First-principles data

| Formula | Symmetry | Functional | Remark | Result |
|---|---|---|---|---|
| RbK2Cu3Cl6 | C2/m | DFT (LDA) | doubtful: it includes the strain energy of another functional's geometry | energy of mixing from KCuCl2 and RbCuCl2 in the R-3m structure 0.380 meV/atom |
| NiCN2 | R-3m | AM05 | - | magnetic moment 0.0 μB/atom |